DFT results

Crystal & Space group & Functional & V/N [Å³/atom] \\
\hline
ordered Ba$_{0.5}$Sr$_{0.5}$CeO$_{3}$ & #11 & r2SCAN meta-GGA & 16.6 \\
Ca$_{2}$PtGe$_{2}$ & #127 & r2SCAN meta-GGA & 20.8 \\
Y3Cu2Ge4 & C2/m & r2SCAN meta-GGA & 19.7 \\
Zr$_{2}$IrPt & #26 & r2SCAN meta-GGA & 18.8 \\
K$_{2}$VOF$_{5}$ & #8 & r2SCAN meta-GGA & 16.4 \\
SrCo$_{4}$Si$_{6}$ & #121 & r2SCAN meta-GGA & 14.0 \\
CaAgCu2F8 & I-4 & r2SCAN meta-GGA & 12.7 \\
CdRh$_{2}$S$_{4}$ & #227 & r2SCAN meta-GGA & 19.0 \\